Calculated properties

* Bi4 S1 Sc6 Se1 (C2, #5): vdW-DF3-opt1 density of states N(E) averaged over approximately EF ± 0.4 eV 0.486 states/eV per atom
* Hf4Pd2AgAu5 (I4mm), I4mm order with 10% unlike pairs: PBEsol density of states N(E) averaged over approximately EF ± 0.4 eV 0.340 states/eV per atom, energy relative to the I4mm ordering with 40% unlike pairs 5.925 meV per atom